DFT results

DFT (r2SCAN) run on Ba2CuHgO5 [P4/mmm] finished: atomic volume = 15.3 Å3/atom
RPBE run on UIr2Si2 [I4/mmm], (103) surface finished: DFT-RPBE adsorption energy E_ads of N = -1.44 eV, DFT-RPBE adsorption energy E_ads of O = -1.76 eV, DFT-RPBE ΔΔE_ads(N − O) = 0.32 eV
DFT (r2SCAN) run on (110) orthorhombic SrBe2Si2O7 surface [Pmn21, orthorhombic] finished: γ_surf = 0.99 J/m^2
DFT (PBEsol) run on orthorhombic LaAl6 [Cmmm, orthorhombic] finished: atomic volume = 19.6 Å3/atom
LDA against the same structure run on tetragonal SrCN2 (strontium cyanamide) [I4/mcm, tetragonal], compare: structure finished: LDA energy relative to the lower-energy structure reported for its trial = 7 meV/atom
DFT (PBEsol) run on triclinic SrAl2GeO6 [P-1, triclinic] finished: total magnetic moment per atom = 0.00 μB/atom
DFT (r2SCAN) run on orthorhombic Ba3MgAl8 [Pmm2, orthorhombic] finished: ρ = 3.49 g/cm³, decomposition energy ΔE_d (compound minus competing phases) = 59 meV/atom, E_coh = 3.26 eV per atom, N(E_F) = 0.39 per eV per atom
Our DFT code (PBEsol) run on SiC: 4H-SiC with 1 C, 2 N and 1 P added, and 3 Si removed, structure 068dc5 finished: E − E_start = -13.62 eV
DFT (r2SCAN) run on monoclinic CsAlSe2 [C2/c, monoclinic] finished: atomic volume = 34.8 Å3/atom
DFT (r2SCAN) run on tetragonal YRe4Al8 [I4/mmm, tetragonal] finished: enthalpy of formation = -0.41 eV per atom
DFT (PBE) run on cubic BaZn [Pm-3m, cubic] finished: computed band gap E_g = 0.00 eV
DFT (r2SCAN) run on monoclinic HfZrO4 (HZO) [P21, monoclinic] finished: modulus of rigidity (G) = 113 GPa, tensile modulus = 287 GPa
DFT (r2SCAN) run on BaIr3Al3 [P4/nmm], no spin finished: ρ = 10.10 g/cm³, E_coh = 5.73 eV per atom, N(E_F) = 0.272 per eV per atom
DFT (r2SCAN) run on hexagonal BaCdOSe [P63mc, hexagonal] finished: total magnetic moment per atom = 0.00 μB/atom
DFT (r2SCAN) run on cubic Y2RuPd [Fm-3m, cubic] finished: total magnetic moment per atom = 0.00 μB/atom
DFT (r2SCAN) run on Lu3Ir [Pnma], (100) surface finished: γ_surf = 1.25 J/m^2
r2SCAN+rVV10 run on rhombohedral Zr6CI12 [R-3, rhombohedral] finished: ρ = 5.60 g/cm³, decomposition energy ΔE_d (compound minus competing phases) = -4 meV/atom, E_coh = 4.32 eV per atom
Our DFT code (r2SCAN) run on GeO2, doped with 10^15 cm⁻³ Al, grown at 1010 °C with anion share 1 and 10^0 bar of hydrogen, annealed at 1000 °C (remark: hydrogen from H2 or its compound with the anion, whichever gives it the lower chemical potential) finished: Fermi level E_F at room temperature = 0.275 eV, log10 of the solubility limit in cm⁻³ = 20.48, solute supersaturation Δμ = -2.36 eV
r2SCAN+rVV10 run on ZnSnCl6 [P312], (11-22) surface finished: γ_surf = 0.30 J/m^2
DFT (r2SCAN) run on trigonal Ni3As2Se2 [P-3m1, trigonal] finished: computed band gap E_g = 0.00 eV
DFT (r2SCAN) run on Mg2Ga [P-62c] finished: ρ = 3.33 g/cm³, decomposition energy ΔE_d (compound minus competing phases) = -4 meV/atom, E_coh = 2.24 eV per atom, N(E_F) = 0.31 per eV per atom; vs measured: density = 3.25 g/cm³ (single crystal, X-ray density)
DFT (r2SCAN) run on monoclinic Ag2Re3Se6 [C2/c, monoclinic] finished: ρ = 7.66 g/cm³, decomposition energy ΔE_d (compound minus competing phases) = 17 meV/atom, E_coh = 4.32 eV per atom
r2SCAN+rVV10 run on (10-10) hexagonal Mo3B2S9 surface [P-62m, hexagonal] finished: γ_surf = 1.63 J/m^2
VASP (PBE, half hole) run on H2N–Si–CH2–Si–CH3 dimers finished: Si 2p CLS (left atom) = 0.70 eV, right-atom Si 2p core level shift = 0.64 eV
r2SCAN+rVV10 run on orthorhombic KCdF3 [Pnma] finished: ρ = 4.35 g/cm³, decomposition energy ΔE_d (compound minus competing phases) = -16 meV/atom, E_coh = 3.72 eV per atom
r2SCAN+rVV10 run on CsYbP [P4/nmm], (001) surface finished: γ_surf = 0.18 J/m^2
DFT (r2SCAN) run on monoclinic CsAlS2 [C2/c, monoclinic] finished: enthalpy of formation = -1.56 eV per atom
r2SCAN+rVV10 run on (105) tetragonal BiTh2N2 surface [I4/mmm, tetragonal] finished: γ_surf = 1.20 J/m^2
DFT (PBEsol) run on Ca2ErCu3 [Amm2] finished: ρ = 5.45 g/cm³, N(E_F) = 0.64 per eV per atom
DFT (r2SCAN) run on Pb(HF)(AsF6)2 [P21/c] finished: ρ = 3.86 g/cm³, decomposition energy ΔE_d (compound minus competing phases) = -16 meV/atom, E_coh = 3.61 eV per atom
r2SCAN+rVV10 run on orthorhombic TlCaI3 [Pnma, orthorhombic], point defect Na_Ca finished: emission linewidth at RT = 0.50 eV, Huang-Rhys factor of the defect = 60.6
DFT (r2SCAN) run on UNi10Si2 [P4/nmm] finished: computed band gap E_g = 0.00 eV